## amorphous oxide with a metal composition of In:Ga:Zn = 5:1:3, O atom (neighbours Zn at 1.89 Å (which has 4 O), In at 2.05 Å (5 O), In at 2.13 Å (5 O); 2.7 Å from the defect) at an O vacancy (charge +1; the missing O was bonded to 3 In and 1 Zn; nearest metals Zn at 1.8 Å, In at 2.2 Å, In at 2.3 Å, In at 2.5 Å and In at 3.6 Å)
LAK on r2SCAN geometries results
remark: a learned potential made the glass; it may ionize in a larger cell; this form is never the stable one in HSE06
s-orbital spin population in the atom's PAW sphere: 0.004 electrons
p contribution to the atom's net spin in its projector augmented-wave (PAW) sphere: 0.028 electrons

## SiCl3N(CH3)2/C54-TiSi2(111) (Si-terminated)
rev-vdW-DF2 results
remark: this method missed its lab check
binding energy to the surface (negative if bound): -0.67 eV
formation energy w.r.t. CH4(g), NH3(g), SiH4(g), HCl(g) and H2(g): -1.75 eV

## NbAs (niobium arsenide) (space group I41md), free-standing 0.45 nm thick (112) film, 4-atomic-layer slab, asymmetrically terminated, topmost layer Nb
PBEsol on rescaled r2SCAN geometries results
remark: not checked against measurements
energy per atom relative to the bulk crystal at 0 K: 0.806 eV/atom
excess energy per unit nominal surface area at 0 K: 1.68 J/m^2

## gaseous YEtCl2, name: dichloro(ethyl)yttrium
ωB97M-V//ωB97X-D3(BJ) results
contribution of carbon 2p atomic orbitals to the molecular orbital that loses an electron on vertical ionization: 70 %
contribution of yttrium 4d atomic orbitals to the molecular orbital that loses an electron on vertical ionization: 10 %
contribution of hydrogen 1s atomic orbitals to the molecular orbital that loses an electron on vertical ionization: 8 %
fraction of the vertically ionized orbital outside the occupied free-atom shells: 5 %
rms radius of the hole orbital for vertical ionization: 1.5 Å

## substitutional N at the O site in amorphous InGaZnO4 quenched at 270 K/ps, where the host O had one 1.82 Å bond to Ga and two bonds to In of 2.13 and 2.18 Å
DFT-r2SCAN results
remark: a learned potential made the glass; not checked against measurements, and a related check on crystals missed; a single hole may be bound too weakly; one site in one model
effective electron correlation energy (U): 0.67 eV

## *CH3C(O)N → *CH2C(O)N + *H over Cu(111)
RPBE//rev-vdW-DF2 results
activation barrier relative to the adsorbed reactant: 2.17 eV

## amorphous In-Ga-Zn oxide (In:Ga:Zn = 4:1:1), In atom (neighbours O at 2.06, 2.11, 2.16, 2.16 and 2.32 Å; nearest metal In at 3.08 Å; 2.2 Å from the defect) at an O vacancy (charge +1; the missing O was bonded to 3 In and 1 Zn; nearest metals In at 2.2 Å, In at 2.3 Å, Zn at 2.6 Å, In at 2.6 Å and Ga at 3.3 Å)
LAK on r2SCAN geometries results
remark: a learned potential made the glass; it may ionize in a larger cell; this form is never the stable one in HSE06
s-orbital spin population in the atom's PAW sphere: 0.023 electrons
p contribution to the atom's net spin in its projector augmented-wave (PAW) sphere: 0.019 electrons
spin-up minus spin-down d occupation in the atom's PAW sphere: 0.006 electrons

## an O vacancy with added N near the interface of amorphous Al2O3 on amorphous InGaZnO4, 1.2 Å into the amorphous Al2O3 from interface 1
HISS results
remark: one site in one model; one charge is only metastable; the glass itself may hold the carrier; includes a wider rearrangement of the stack; the same calculation in HSE06 missed its lab check
E(+2/+1) − E_V, with E_V of amorphous InGaZnO4: 3.67 eV

## MgO (magnesium oxide), S incorporated on the O sublattice, spin state with total moment 1 μB for defect charge +1 and 0 μB for defect charge 0
DFT-r2SCAN results
remark: such energies were too low in their lab check
vertical photoluminescence energy for electron capture at charge +1: 4.80 eV
vertical photoionization energy for hole emission from charge state +1: 0.89 eV

## self-standing CeO2(100) film of 6 cationic layers derived from the bulk Fm-3m fluorite structure, before adsorption
one-shot HSE06 on r2SCAN+rVV10 orbitals and geometries results
remark: not checked against measurements; one-shot gaps come out too wide in this compound; the k-mesh can miss a band edge
mean electron affinity of the two faces: 3.62 eV
computed band gap E_g (counting any surface states): 4.16 eV

## O-vacancy defect in an a-In-Zn-O film composition of In:Zn = 2:1 (atomic), independent structural model 1 with 168 atoms
HISS + transition-state theory with r2SCAN prefactors results
remark: a learned potential made the glass; not checked against measurements
Arrhenius E_a of defect diffusivity D, charge +2, 100–400 °C: 0.94 eV
lg(D_0 / cm² s⁻¹), charge state +2, Arrhenius fit over 100–400 °C: -0.4

## oxidative attack of aqueous H2O2, together with NH3, on the Si–Ge bond of the SiGe model cluster SiH2(GeH3)-GeH3, microsolvated by 3 additional waters, 1 M etchant with its components preassociated, oxidation via a stepwise route
PBE0-D3(BJ)/SMD//B3LYP-D4 results
remark: this method missed its lab check; ωB97M-V's barriers for Ge and SiGe are far above those from measured etch rates
Gibbs free energy of activation ΔG‡ at 25 °C for the greatest climb from the reactants or any previously reached minimum: 81.2 kJ/mol
lg(k/s⁻¹) per bond from Eyring theory at 25 °C and c(preassociated etchant) = 1 mol/L: -1.4

## P21/c monoclinic HfO2 with cation-site Nb (6.25%) and anion-site N (3.12%), fully relaxed Hf30Nb2O62N2 supercell, one special quasi-random structure
DFT (LDA) results
remark: not checked against measurements
mean optical dielectric constant: 5.22

## RuAl (ruthenium aluminide) (space group Pm-3m), C trapped at a vacancy of Al, C adjacent to 4 Ru and 1 Al, including the cost of creating the vacancy, CH4 as C source with H2 as by-product, elemental reservoir for the removed Al
RPBE on rescaled r2SCAN geometries results
remark: not checked against measurements
solution energy without ZPE correction: 5.10 eV
ΔE_sol (with r2SCAN ZPE correction): 4.55 eV

## initially bare Si0.5Ge0.5(100), with buckled dimers (p(2×2)), after adsorbing 9.8 F per nm², reaction 1/2 F2(g) → F(surface), 1.23 nm² slab cell
RPBE//r2SCAN+rVV10 results
remark: r2SCAN+rVV10 missed its lab check on metals; a rebuilt layer, which a real surface needn't reach; one random arrangement of the alloy
average reaction energy from zero to this coverage: -4.05 eV
coverage-averaged reaction energy, 8.2 nm⁻² → this coverage: -4.06 eV

## TaN (tantalum nitride) (space group Fm-3m), randomly placed N vacancies, 6% of N sites, equivalent to 2.9 per 100 total lattice sites, no thermal vibrations, isotropic average
PBEsol + Kubo-Greenwood results
remark: not checked against measurements; may be somewhat high, as the method gives the perfect crystal a resistivity too; the perfect host distorts too; part may come from the host's own distortion
residual (zero-temperature) resistivity: 57.3 μΩ-cm
residual resistivity per unit defect concentration: 20 μΩ cm per % of sites

## pristine W(110), reaction HfCp(NMe2)3 → C11H22HfN3* + H* (by C-H scission; HfCp(NMe2)3 = (cyclopentadienyl)tris(dimethylamido)hafnium) at a full inhibitor layer of bis(dimethylamino)dimethylsilane (bound by SiMe2(NMe2)2 → SiC4H12N* + C2H6N*; 1.3 per nm²), lateral cell area 1.48 nm², under 10 Pa of gas
transition-state theory on optB88-vdW//r2SCAN+rVV10 results
remark: not checked against measurements; assumes that the H is carried off; the inhibitors move aside, over an unknown barrier; with estimated vibrations
log10 of the site-normalized net reaction rate in s⁻¹ at 150 °C, with competing channels neglected: -13.7
log10 of the site-normalized net reaction rate in s⁻¹ at 250 °C, with competing channels neglected: -12.5
log10 of the site-normalized net reaction rate in s⁻¹ at 350 °C, with competing channels neglected: -11.6

## hydroxylated monoclinic HfO2 (001) surface with 7.6 bridging OH/nm², after uptake of 3.8 HF/nm², reaction HF(g) → HF(surface, split or whole), 1.05 nm² slab cell
rev-vdW-DF2//r2SCAN+rVV10 results
remark: not checked against measurements
average reaction energy from zero to this coverage: -1.41 eV
coverage-averaged reaction energy, 1.9 nm⁻² → this coverage: -1.29 eV

## reaction Ru(cod)(CO)3(g) + 2 CH3OH(g) → Ru(s) + 4 C2H4(g) + 2 HCHO(g) + 3 CO(g), cod: 1,5-cyclooctadiene
ωB97M-V with measured sublimation enthalpies results
remark: this method missed its lab check
enthalpy of reaction at 298 K: 4.14 eV

## the Cu vacancy on Al-terminated D513 Cu2Al3(0001), ideal cut
DFT-PBEsol results
remark: not checked against measurements; its lowest form is Al vacancy plus Al on Cu's site; another, rearranged cut of this plane is lower; this ideal face wouldn't be stable in equilibrium
300 °C effective formation energy referred to the bulk crystal at stoichiometry: 1.08 eV

## hydroxylated monoclinic ZrO2(-111), with 4.5 bridging OH per nm², reaction [C4H9S]* + MoCl5 → Cl* + [C4H9S]MoCl4 at a full inhibitor layer of butanethiol (bound by BuSH + OH* → C4H9S* + H2O; 3.0 per nm²), 1.33 nm² cell
rev-vdW-DF2//r2SCAN+rVV10 results
remark: not checked against measurements; in the adsorbed product the ligand only bridges to the surface
reaction energy from the separated reactants to the adsorbed products: -1.91 eV

## gaseous CoOF2⁻, quintet, anion of: difluorooxocobalt
ωB97X-D3(BJ) results
Co partial atomic charge (Hirshfeld): 0.33 e
O partial atomic charge (Hirshfeld): -0.49 e
Hirshfeld partial charge on each fluorine atom: -0.42 e
unpaired spin population on cobalt from Hirshfeld analysis: 2.91
unpaired spin population on oxygen from Hirshfeld analysis: 0.82
Hirshfeld N_α − N_β for each F atom: 0.14

## gas-phase dissociation GeMe3Br⁻ (in loosely held pieces) → GeMe2Br⁻ + CH3
ωB97M-V//ωB97X-D3(BJ) results
remark: not checked against measurements; the ion is at best metastable; a dipole-bound anion wouldn't show in this basis
dissociation energy at 0 K: 1.08 eV

## Si (silicon), Ca interstitial, charge-state-specific ground-state geometry
DFT-HSE06 results
remark: the spin is unsure; a charge isn't stable at this strain
ΔE_f at -2% biaxial strain in the (001) plane, lowest-energy defect orientation, q = 0: 147 meV
formation enthalpy change of the defect in charge state 0 with uniaxial loading along [110] to -1% strain, preferred orientation: 42 meV
formation enthalpy change of the defect in charge state 0 with uniaxial loading along [110] to +1% strain, preferred orientation: -113 meV

## fluorine–germanium neutral-atom pair in isolation, best candidate found for the electronic ground state
scalar-relativistic r2SCAN results
HOMO level at 1 Å separation: -2.93 eV
HOMO level at 1.1 Å separation: -3.01 eV
HOMO level at 1.2 Å separation: -3.16 eV
HOMO level at 1.3 Å separation: -3.34 eV
HOMO level at 1.4 Å separation: -3.55 eV
HOMO level at 1.5 Å separation: -3.77 eV

## the gas-phase ion-pair formation e⁻ + ZnMe(vinyl) → ZnMe⁺ + C2H3⁻ + e⁻
B2GP-PLYP-D3(BJ)//ωB97X-D3(BJ) results
remark: not checked against measurements
thermodynamic threshold energy at 0 K: 10.10 eV

## layered hexagonal (held flat) Al0.67Sc0.33N with Y on 12.5% of the cation sites, stress-free, one quasi-random Al26Sc16Y6N48 cell
r2SCAN+rVV10 results
remark: not checked against measurements
relative energy (wurtzite phase = 0): 92.8 meV per formula unit

## gas-phase ion-pair formation e⁻ + NiCl2(cod) → NiCl(cod)⁺ + Cl⁻ + e⁻, cod: 1,5-cyclooctadiene
PBE0-D3(BJ)//ωB97X-D3(BJ) results
remark: not checked against measurements; a ground state's spin is unsure
thermodynamic threshold energy at 0 K: 6.47 eV

## GaAs (110) surface, bare before adsorption, with 5.9 × 10¹⁴ Cl atoms/cm² adsorbed, removal of one surface atom as GaCl3(g), 1.35 nm² slab cell
HSE06//r2SCAN+rVV10 results
remark: not checked against measurements; a rebuilt layer, which a real surface needn't reach; an upper bound
energy cost of removal at the easiest site found, with any ligands abstracted from the surface: 3.22 eV

## chlorine incorporated in place of oxygen in an amorphous oxide of In, Ga and Zn in the atomic ratio 1:3:2, averaged over sites
HISS results
remark: a learned potential made the glass; not checked against measurements; some of its traps are shallow in r2SCAN, and may ionise in a larger cell
(-/+) level's depth below the conduction band minimum: 0.09 eV

## H3PO4-induced splitting of Al(OH)2(H2O)-SbH2 (AlSb model cluster) at its Al–Sb bond under aqueous conditions, 3 additional explicit waters, etchant concentration 1 mol/L, via initial coordination of the entering group to the metal
ωB97M-V/SMD//B3LYP-D4 results
remark: this method missed its lab check; includes the metal's uptake of water; the metal may hold too few waters
relative free energy of the product complex (PC) at 25 °C, with the sum of the isolated reactants set to zero: -108.1 kJ/mol

## SiO2/Si0.75Ge0.25(001) strained to Si, Si atom (bonded to 4 O at 1.53 to 1.69 Å; 1.5 Å from the defect's centre; 4.0 Å into the amorphous SiO2 from the interface) at an O dangling bond (backed by one Si) (charge -1; 5.5 Å into the amorphous SiO2 from the interface) in a stack
HSE06 ΔSCF results
remark: atoms' shifts narrowly missed their lab check; one small model of the interface; the alloy is an ordered stand-in; the frozen core made Si's shifts 12% too large in test molecules; includes this model's interface dipole
Si 2p binding energy minus its average over interior sites of the Si0.75Ge0.25 without the defect: 1.04 eV